DFT results

trigonal Zn2Pb3SnS6 (space group #156); DFT (PBEsol); formation energy from the elements -0.5 eV per atom